Computed values

When an In atom (with a share of the trapped electrons; neighbours O at 2.13 and 2.19 Å; nearest metal Zn at 3.25 Å; 3.08 Å from the defect) at an O vacancy holding one H (charge -1; as H on metal; the missing O was bonded to 2 In and 1 Ga; nearest metals Ga at 1.9 Å, In at 2.0 Å, In at 3.1 Å, Zn at 3.1 Å and In at 3.8 Å) in a-InGaZnO4 (low density, 4.75 g/cc) is calculated with LAK ΔSCF on r2SCAN geometries (remark: not checked against measurements; a learned potential made the glass; it may ionize in a larger cell; metals trap two of the electrons, and in HSE06 such forms are almost never as stable as charge +1; without the cell's charged background, about 0.2 eV higher per unit of positive charge), the In 3d BE shift vs. mean In BE of the defect-free film is -0.84 eV.

We ran ωB97M-V//ωB97X-D3(BJ) on gaseous Ir(SiH3) (name: (silyl)iridium) and found that its Ir 5d character of the vertically ionized orbital is 97 % and its rms radius of the orbital vacated by ionization without geometry relaxation is 1.2 Å.

We ran r2SCAN on a freestanding [100]-oriented nanowire, 1.04 nm in diameter, of cobalt disilicide (No. 225) (36 atoms per unit cell, composition Co12Si24) (remark: magnetic here, unlike the bulk, perhaps spuriously) and found that its maximum atomic magnetic moment is 1.51 μB, its lowest signed atom-resolved magnetic moment (positive along the largest moment) is -0.14 μB and its net magnetic moment per 36-atom cell (sum of atomic moments) is 3.68 μB.

When Si3Ge (P-4m2) doped with gallium to 7.5×10²⁰ cm⁻³ (2.08% of the silicon sites) (ordered alloy, periodic array of neutral dopants, site beside 2 Si and 2 Ge, at the undoped r2SCAN lattice, site symmetry mm2, no spin-orbit coupling) is calculated with r2SCAN (remark: not checked against measurements; another form is close in energy, and other methods may prefer it), the distance of EF below the VB edge (undoped host, equal number of holes, jellium countercharge) is 0.284 eV.

We ran transition-state theory on rev-vdW-DF2//r2SCAN+rVV10 on (2,4-dimethylpentadienyl)(ethylcyclopentadienyl)ruthenium adsorbed on a full inhibitor layer of ethanol (bound by EtOH → C2H5O* + ½ H2; 6.7 per nm²), less one molecule per cell, on clean TiN(100) surface (in-plane cell area 1.78 nm², pressure of the gas 10 Pa) (remark: not checked against measurements; with estimated vibrations) and found that its log10 of the fractional coverage of physisorbed or chemisorbed intact molecules in equilibrium with the gas at 250 °C, not counting reactions is -10.0.

We ran r2SCAN + Landauer transport on ruthenium at a Σ5 coincidence-site-lattice symmetric tilt boundary in fcc Rh, (210) plane and [001] tilt axis (occupying Rh lattice sites, 3.1 solutes per nm²) (remark: this method missed its lab check on pure metals' clean boundaries; may not be converged) and found that its added area-specific resistance vs. the undoped boundary is 0.068 fΩ m², its specific resistance is 0.377 fΩ m², its mean electron reflection probability is 47.1 % and its Landauer conductance per unit area is 1.248 ×10¹⁵ S/m².

We ran r2SCAN+rVV10//rev-vdW-DF2 on BF* on Pt(111) (remark: the same calculation in rev-vdW-DF2 missed its lab check) and found that its formation energy w.r.t. BH3(g) + HF(g) + H2(g) is -3.77 eV.

We ran RPBE on Ta at the coincidence interface of Mo(110) with Ti-terminated TiN(111) (one solute atom per 0.98 nm², matched at 14:13 surface cells, rotated by 0.8°, TiN strained by 0.2% and -2.7%) (remark: the same calculation in r2SCAN missed its lab check; an idealized interface, with no sites tried inside the TiN) and found that its Rice-Wang change in work of separation per solute atom, solute on the Mo fracture surface (negative if embrittling) is -0.08 eV.